* W2Si (P-31m), +2% biaxial strain in the (0001) plane: TASK R(589 nm) 47.53 %, refractive index at a wavelength of 589 nm 4.093, k at 589 nm 2.294, refractive index at a wavelength of 193 nm 1.629, k at 193 nm 2.726
* AlTeS (P21/c), on the lattice of InTeS: r²SCAN R(589 nm) 35.00 %, refractive index at a wavelength of 589 nm 1.697, k at 589 nm 1.780, refractive index at a wavelength of 193 nm 1.972, k at 193 nm 1.901